Calculations on the reaction GeH3CH3(g) → GeH2CH3* + H* (dissociative adsorption) at neighbouring atoms of two dimers in one row (bare Si and bare Si) on clean Si(001)-(2×1) surface (2.36 nm² surface cell) with rev-vdW-DF2//r2SCAN+rVV10 (remark: not checked against measurements) yield an adsorption energy before reaction, E(adsorbed) − E(separated) of -0.59 eV and an E_rxn at the most stable site found (product vs. separated reactants) of -1.91 eV.
Calculations on the etch step (*O)SiF3 + CHF3(g) → *OCHF2 + SiF4(g) (CHF3 breaking the last Si-O back bond; once the site has reacted with 1 HF) on non-crystalline SiO₂ bearing 4.1 fluorine atoms per nm² (Si site with initial Si-F bond lengths of 1.56, 1.57 and 1.57 Å and Si-O of 1.61 Å, cleavage of the 1.61 Å bond, 1.45 nm² surface cell) with RPBE//r2SCAN+rVV10 (remark: not checked against measurements; one patch of a glass that a learned potential made; one site of one small amorphous model; the surface is metastable, as it has a lower form) yield an E_ads = E(surface + reactant) − E(surface) − E(reactant) of 0.25 eV, a ΔE_rxn with reactants and products at infinite separation of -0.20 eV, an energy of the separated products relative to the separated reactants for the best site found of -0.15 eV, a reaction energy from separated reactants to adsorbed products of 0.08 eV and a desorption energy of the gas-phase product of -0.29 eV.
Calculations on the reaction B2H6(g) → BH3* + BH3(g) (dissociative adsorption) at two bonded surface atoms (bare Ge and bare Ge) on otherwise H-passivated Si(110) surface (1.25 nm² surface cell) with rev-vdW-DF2//r2SCAN+rVV10 (remark: not checked against measurements) yield an adsorption energy before reaction, E(adsorbed) − E(separated) of -0.28 eV, an energy of the separated products relative to the separated reactants of 1.07 eV and an overall reaction energy at the best site found, separated reactants to separated products of 0.99 eV.